Ga<sub>3</sub>P<sub>2</sub>As [C2/m], point defect V<sub>P</sub><sup>×</sup> (next to 1 As and 3 Ga), 36-atom simulation cell | MS0 | calculated widest gap near the Fermi level: 0.545 eV | calculated gap between filled and empty levels: 0.000 eV
AgAl7 [Fm-3m], Pd substituting for Ag, 1 in 4 | r²SCAN | substitution energy: -1.77 eV
Li2SiO3 [Cmc21], (110) surface, 9.3 Å film | HSE06@PBE | calculated band gap: 5.82 eV
MnCo4Ni4, (100) film, about 11 Å thick (on the ordered crystal's own axes), with Fe for the outermost Ni | HSEsol | work function: 3.89 eV
Co<sub>4</sub>RuZr<sub>5</sub>(101) [P4/mmm], 9.3 Å thick film | HSEsol | calculated band gap: 0.00 eV
SrHOI [C2/m], point defect V<sub>H</sub><sup>×</sup>, 32-atom simulation cell | PBEsol | mean outward shift of the defect site's first shell of neighbours: 0.624 Å | largest shift of a host atom: 0.731 Å
V<sub>3</sub>S<sub>4</sub>(010) [C2/m], 4.8 Å thick film | r²SCAN (remark: not the ground state) | work function: 5.12 eV
MoWS<sub>3</sub>Te [Pm], isolated sheet, number of layers: 1 | rev-vdW-DF2 | mean electron effective mass: 0.53 electron masses
YRh3Cu2 [P6/mmm] | r2SCAN+rVV10 | density of states within about 0.4 eV of the Fermi level: 0.867 states/eV per atom
Bi<sub>2</sub>CaO<sub>4</sub>(010) [Fdd2], 11.9 Å thick film | HSE06 | calculated smallest direct gap: 3.405 eV
Al<sub>8</sub>Fe<sub>4</sub>Nd [I4/mmm], point defect Fe<sub>Al</sub><sup>×</sup> (14-fold site), 26-atom simulation cell | r²SCAN | density of states within about 0.4 eV of the Fermi level: 0.545 states/eV per atom | spin polarisation near the Fermi level: -25.07 % | net spin moment of the cell: 23.59 μB | largest spin moment on one atom: 2.796 μB
CoCaF<sub>4</sub>(001) [I4<sub>1</sub>/a], 10.9 Å thick film | r²SCAN | surface energy: 0.65 J/m²